DFT results

With DFT-r2SCAN, we obtain for Ru2CuAl3 [P4/mmm] a density of 7.271 g/cm³, a mean distance to the nearest neighbour of 2.546 Å, a lattice constant a of 3.037 Å, a lattice constant c of 8.586 Å and a mean distance from the Cu site to its 8 nearest neighbours of 2.615 Å.
As measured, CuGaSe2 (chalcopyrite, I-42d) has a density of 5.56 g/cm³. Calculations on CuGaSe$_2$ [No. 194] with DFT-r2SCAN yield a density of 5.321 g/cm³, a mean distance to the nearest neighbour of 2.334 Å, a lattice constant a of 3.804 Å, a lattice constant c of 14.51 Å and a mean distance from the Se site to its 4 nearest neighbours of 2.507 Å.
With r2SCAN+rVV10, we obtain for Pb3Sn3SeS5 [Cm] a density of 6.330 g/cm³, a mean distance to the nearest neighbour of 2.773 Å, a lattice constant a of 7.018 Å, a lattice constant b of 12.16 Å, a lattice constant c of 7.842 Å and a β of the conventional cell of 107.3 °.
With DFT-r2SCAN, we obtain for CaCdF$_4$ [No. 141] a density of 4.778 g/cm³, a mean distance to the nearest neighbour of 2.343 Å, a lattice constant a of 5.416 Å, a lattice constant c of 10.83 Å and a mean distance from the Cd site to its 4 nearest neighbours of 2.342 Å.
With DFT-r2SCAN, we obtain for Ga$_5$AlSb$_5$As [No. 156] a density of 5.273 g/cm³, a mean distance to the nearest neighbour of 2.601 Å, a lattice constant a of 4.269 Å, a lattice constant c of 21.14 Å and a mean distance from the Sb site to its 4 nearest neighbours of 2.640 Å.
Calculations on ZrPbS$_3$Se [No. 36] with r2SCAN+D3(BJ) yield a density of 5.297 g/cm³, a mean distance to the nearest neighbour of 2.440 Å, a lattice constant a of 3.731 Å, a lattice constant b of 13.92 Å, a lattice constant c of 11.43 Å and a mean distance from Pb to its 3 nearest neighbours of 2.709 Å.
Calculations on Ba$_2$InSi$_3$ [No. 8] with DFT-PBEsol yield a density of 4.907 g/cm³, a mean distance to the nearest neighbour of 2.771 Å, a lattice constant a of 12.26 Å, a lattice constant b of 4.392 Å, a lattice constant c of 7.425 Å and a β of the conventional cell of 126.7 °.
With r2SCAN+rVV10, we obtain for FeC$_4$O$_4$ [No. 72] a density of 2.254 g/cm³, a mean distance to the nearest neighbour of 1.215 Å, a lattice constant a of 6.656 Å, a lattice constant b of 13.68 Å, a lattice constant c of 5.433 Å and a mean distance from Fe to its 4 nearest neighbours of 1.791 Å.